Computed values

gaseous Ti(NMe2)3(SMe)⁺, doublet, cation of: tris(dimethylamido)(methanethiolato)titanium | ωB97X-D3(BJ) | maximum N–Ti–S valence angle 116 degrees